With HSE06 hybrid DFT, we obtain for GaAlNAs [P2221] (-2% biaxial strain in the (010) plane) a calculated band-gap energy of 0.00 eV.
With HISS, we obtain for SrMn2Bi2 [P-3m1] (remark: not the ground state) a total magnetic moment per atom of 2.00 μB per atom.